{"compound": "a free-standing (001) film of 6 cation layers cut from polar orthorhombic (Pca21) HfO2", "system": "polar axis c, 1×2 cell, with 2 × (OH⁻ added on the positive face and H⁺ added on the negative face), doped with 2 N for O and 1 O vacancy per 52 Å² cell, dopants in the outermost cation layer at the polarization's positive face", "method": "r2SCAN+rVV10", "remark": "this method missed its lab check; includes a lasting rearrangement of the host; the doped film is only metastable with the dopants in the middle; includes a rearrangement of a face with the dopants in the middle", "dopant segregation energy ΔE_seg from the middle of the film (negative when favoured) [eV per N]": -0.759}